DFT results

According to transition-state theory on PBEsol with r²SCAN+rVV10's prefactor, a single Ag atom adsorbed at an A-type, square-microfaceted step of Au(111) (remark: the same calculation in r2SCAN+rVV10 missed its lab check on barriers) has a rate constant k(25 °C) per path for hops along the step's lower edge of 260000 s⁻¹, a rate constant k(100 °C) per path for hops along the step's lower edge of 6.9e+06 s⁻¹, a rate constant k(250 °C) per path for hops along the step's lower edge of 2.9e+08 s⁻¹ and a rate constant k(400 °C) per path for hops along the step's lower edge of 2.3e+09 s⁻¹.
According to r²SCAN+rVV10//rev-vdW-DF2, the reaction Rh(hfac)(CO)2* + O* → Rh(CF3C(O)CC(CF3)O)(CO)2* + OH* on Rh(100) (hfac: hexafluoroacetylacetonate) (remark: the same calculation in rev-vdW-DF2 missed its lab check; the barrier may be too low, as DFT didn't follow the whole path) has an E_act vs. separately adsorbed reactants of 1.28 eV.
According to HSE06, P on Ge's site next to Sb on Ge's site in diamond-cubic Ge [Fd-3m] (net spin 0 μB at charge +2 and 1 μB at charge +1) (remark: one charge is never the lowest (negative U); the pair isn't bound at some charges; from an extrapolated curve; such values missed their lab check) has a structural relaxation energy of the q = +1 state from the atomic positions of the q = +2 state of 0.16 eV and an electron–phonon coupling strength (Huang–Rhys factor) in charge state +1, from the geometry of charge state +2 of 11.
At the transition-state theory on HSE06//r²SCAN+rVV10 with r²SCAN+rVV10's prefactor level, a single Hf adatom on monolayer h-BN (remark: the same calculation in r2SCAN+rVV10 missed its lab check on barriers; only a scale, as the barrier is under 3 kT) shows a hopping rate per path in the easiest direction at 100 °C of 1.4e+11 s⁻¹, a hopping rate per path in the easiest direction at 250 °C of 3.1e+11 s⁻¹ and a hopping rate per path in the easiest direction at 400 °C of 4.8e+11 s⁻¹.
According to HSE06, a Tc-on-Si substitution in beta-Si₃N₄ (charge -2, spin 1/2, about C1 symmetry, nucleus: Si with 4 N at 1.65 to 1.76 Å, 3.03 Å from the atom with the most spin) (remark: the isotropic part lacks core polarization) has a ²⁹Si a_iso of -34.3 MHz and a ²⁹Si dipolar hyperfine coupling T (A∥ = a_iso + 2T) of -1.33 MHz.
At the HSE06 on r²SCAN geometries level, an O atom (bonded to 1 In, 2 Ga and 1 Zn; 2.37 Å from the defect) at interstitial H (charge -1; as a hydroxyl; nearest metals Ga at 2.3 Å, Ga at 2.5 Å, Ga at 2.5 Å, Ga at 2.6 Å and Ga at 2.7 Å) in a-InGaZnO (In:Ga:Zn = 1:4:1) (remark: such values missed their lab check; a learned potential made the glass; it may ionize in a larger cell; metals trap two of the electrons, and in HSE06 such forms are almost never as stable as charge +1) shows a C_Q (e²qQ/h) of ¹⁷O of 3.42 MHz.
At the r²SCAN on HSE06 geometries level, a Zn–Zn defect pair (Zn_Al–Zn_Al) in wurtzite AlN (charge +1, spin 3/2, about Cs symmetry, nucleus: N with 3 Al at 1.87 to 1.91 Å and 1 Zn at 1.98 Å, 3.26 Å from the atom with the most spin, mean of 2 alike) shows a CQ(¹⁴N) of 2.21 MHz and a N↑ − N↓ in the atom's Voronoi cell of 0.238 electrons.
According to spin-polarized r²SCAN+rVV10 on geometries relaxed without spin, a Pca2_1 Hf₀.₅Zr₀.₅O₂(001) ferroelectric capacitor with RuAl(110) top and bottom electrodes in short circuit (8 cation planes thick, ordered alloy, CsCl-type RuAl strained to fit the film, abrupt single-domain model, polarization counted from cubic fluorite, with 1 O added for each outermost cation at its top interface, polarized toward the top interface) (remark: not checked against measurements; includes any change in the interface's reconstruction) has an uncorrected change in energy on oxygen uptake by the stoichiometric interface, with O₂ at 0 K as reference of -3.87 eV per O added.
According to DD-PBE0 on HSE06 geometries, Zn on La's site in hexagonal La2O3 [P-3m1] (charge -2, spin 1/2, about Cs symmetry, nucleus: La with 7 O at 2.39 to 2.73 Å, 5.54 Å from the atom with the most spin) (remark: this charge is never the stable one; the isotropic part lacks core polarization) has a ¹³⁹La isotropic hyperfine coupling constant of 27.0 MHz and an anisotropic HF constant b of ¹³⁹La (defined by A∥ = a + 2b) of 0.94 MHz.
At the RPBE ΔSCF on r²SCAN+rVV10 geometries level, an N atom (in C2H6N; bonded to 2 C, and to Ti of the surface) of the adsorbed product of the step Hf(NMe2)3* → Hf(NMe2)2* + NMe2* (earlier: Hf(NMe2)4 dissociates at its bond to NMe2) on clean TiN(100) (areal coverage of 0.86 per square nanometer) (remark: its lab check passed, but had no case like this; the program warned about the relaxation's electronic state; the product may have lower forms) shows a N 1s core-level binding energy relative to EF (calibrated against one experimental peak) of 397.79 eV and a XPS chemical shift of N 1s from the substrate component of 0.57 eV.
At the r²SCAN with semicore states level, an O atom (bonded to 2 Ga and 2 Zn at 1.88 to 2.12 Å) in gallium zinc oxide (amorphous, 1 Ga per 1 Zn) (defect-free, melt-quenched sample 4) (remark: such values missed their lab check; a learned potential made the glass) shows a C_Q (e²qQ/h) of ¹⁷O of 3.60 MHz.
At the DD-r²SCAN level, Nb on Hf's site next to Y on Hf's site in monoclinic HfO2 [P21/c] (in its lowest form at each charge) (remark: not checked against measurements) shows a relaxation volume of the defect with charge 0 of 3.2 Å³, a dE_f/dε for biaxial strain in the (001) plane, tension positive, q = 0 of -54 meV/% and a ∂E_form/∂ε for [100] uniaxial loading with free lateral relaxation, tensile strain positive, charge 0 of -17 meV/%.
At the r2SCAN level, K hopping between interstitial positions in zincblende InP (path: the lowest for long-range travel, charge +1) (remark: this method missed its lab check) shows an energy barrier to migration with the cell volume changed hydrostatically by -1.5% of 1.338 eV, an energy barrier to migration with the cell volume changed hydrostatically by +1.5% of 1.257 eV, a minimum hopping barrier among orientations at ε_biaxial = -2% in the (001) plane of 1.333 eV, a minimum hopping barrier among orientations at ε_biaxial = +2% in the (001) plane of 1.236 eV, a migration energy at -1% strain under uniaxial stress along [110], most favorable orientation of 1.261 eV and a migration energy at +1% strain under uniaxial stress along [110], most favorable orientation of 1.238 eV.
At the r2SCAN level, an In atom (bonded to 6 O; 3.07 Å from the defect) at interstitial H (charge -1; as H on metal; nearest metals In at 1.9 Å, In at 2.0 Å, Zn at 2.9 Å, In at 3.1 Å and In at 3.1 Å) in amorphous In-Zn oxide (In:Zn = 2:1) (remark: not checked against measurements; a learned potential made the glass; usually not the lowest form at this charge; without the cell's charged background, about 0.2 eV higher per unit of positive charge; with the core hole its sign may differ) shows an In 1s XPS binding energy shift (initial-state approximation) referenced to the mean of all In sites in the defect-free film of -0.15 eV and a change in the atom's initial-state In 1s binding energy on introducing the defect of 0.03 eV.
At the DD-PBE0 on HSE06 geometries level, a Ga–Ge defect pair (Ga_Al–Ge_Al) in alpha-Al₂O₃ [R3̄c, No. 167] (charge 0, spin 1/2, about C3 symmetry, nucleus: Ga with 6 O at 1.90 to 2.05 Å, part of the defect, 2.79 Å from the atom with the most spin) (remark: this charge is never the stable one; the isotropic part lacks core polarization) shows an A_iso(⁶⁹Ga) of -8.77 MHz and a dipolar hyperfine coupling T(⁶⁹Ga) (A∥ = A_iso + 2T) of 0.53 MHz.
At the DD-PBE0 on HSE06 geometries level, a N–Sn defect pair (N_O–Sn_Ga) in monoclinic Ga₂O₃ (charge +1, spin 1/2, on the Ga site with 6 O at a mean 2.00 Å and the O site with 3 Ga at a mean 1.87 Å, about Cs symmetry, nucleus: Ga with 4 O at 1.82 to 1.89 Å, 3.46 Å from the atom with the most spin, mean of 2 alike) shows an e²qQ/h for ⁶⁹Ga of 20.6 MHz and a N↑ − N↓ in the atom's Voronoi cell of -0.001 electrons.
According to r²SCAN on HSE06 geometries, a Rh-on-Zr substitution in monoclinic ZrO₂ (charge +2, spin 3/2, about C1 symmetry, nucleus: O with 1 Rh at 1.83 Å and 2 Zr at 2.29 to 2.56 Å, 1.83 Å from the atom with the most spin) (remark: a lower, rearranged state exists; in a test radical the isotropic part was over 25% off the all-electron value) has an a_iso(¹⁷O) of -22.8 MHz and an axial component of the ¹⁷O hyperfine tensor, (A∥ − A_iso)/2 of 14.3 MHz.
According to r2SCAN, Se migration by the vacancy mechanism in zinc-blende GaAs [F-43m] (path: the lowest for long-range travel, on As's site, paired with a vacancy of As, charge -2) (remark: a rival form or path lies close; this method missed its lab check) has a lowest principal component of the activation elastic dipole tensor, transition state minus the orientation average of the ground state (positive if the crystal expands) of -21.1 eV, an intermediate principal value of the saddle-point elastic dipole tensor relative to the orientation-averaged ground state (positive = expansive) of 1.4 eV and a highest principal value of the activation elastic dipole tensor (saddle point minus orientation-averaged ground state, positive for expansion) of 6.6 eV.
According to RPBE//rev-vdW-DF2, SiBrI₂* → SiBrI* + I* on the Sc/Si-terminated ScSi(010) surface (lattice constants c < a < b) (remark: further bonds break past the saddle) has an activation energy (Ea) relative to the adsorbed reactant state of 0.06 eV.
At the ωB97M-V//ωB97X-D3(BJ) level, the gas-phase ligand exchange SiBr4 + Al(N(CH3)2)3 → SiBr3N(CH3)2 + Al(N(CH3)2)2Br (remark: not checked against measurements) shows a ΔH of reaction at 298 K of -79.4 kJ/mol, a Gibbs free energy change for the reaction at 100 °C and 1 bar of -92.3 kJ/mol, a Gibbs free energy change for the reaction at 200 °C and 1 bar of -95.5 kJ/mol, a Gibbs free energy change for the reaction at 300 °C and 1 bar of -98.7 kJ/mol and a Gibbs free energy change for the reaction at 400 °C and 1 bar of -101.9 kJ/mol.
According to LAK on r²SCAN geometries, a Ga atom (bonded to 6 O at 1.92 to 2.26 Å) in a-InGaZnO (In:Ga:Zn = 2:3:1) (defect-free, melt-quenched sample 4) (remark: such values missed their lab check; a learned potential made the glass; the sign means little, as η is near 1) has a nuclear quadrupole coupling constant C_Q of ⁷¹Ga of -11.8 MHz.
At the RPBE on r²SCAN geometries level, Li on Nb's site in amorphous Ni60Nb40 (mean over sites) (remark: the same calculation in r2SCAN missed its lab check; a learned potential made the glass; only 2 sites gave a value; sites were chosen for an easy hop of the host's atom) shows an activation energy of the vacancy hop relative to that of Nb itself (difference in barriers minus vacancy binding) of -0.51 eV.
According to PBEsol, Ni_4 on bare Si(100)-p(2×2) with tilted (buckled) dimers (most favorable adsorption geometry found, cluster unreacted with the surface) (remark: the same calculation in r2SCAN+rVV10 missed its lab check; an atom lies within the surface; the lowest form lies wholly beneath the top layer; rests on an intact structure that is metastable against reacting with the surface; the flat form may be barely stable, or a saddle; the flat form isn't level) has an energy per metal atom referenced to the bulk phase of the metal of -0.29 eV and a cohesive energy per atom of the adsorbed cluster, including its bonding to the surface, vs. free atoms (positive = bound) of 5.75 eV.
At the optB88-vdW//rev-vdW-DF2 level, the elementary step SiH₂Cl₂* → SiH₂Cl* + Cl* on the Si-terminated (111) surface of NiSi₂ at a preadsorbed Si coverage of 15.6 nm⁻² (slab cell with a surface area of 1.15 nm²) (remark: the same calculation in rev-vdW-DF2 missed its lab check on clean surfaces' barriers) shows an activation energy (Ea) relative to the adsorbed reactant state of 0.60 eV, an ETS − E(gas-phase reactant) of 0.21 eV and a ΔETS relative to the clean surface (gas-phase reference for both) of 0.05 eV.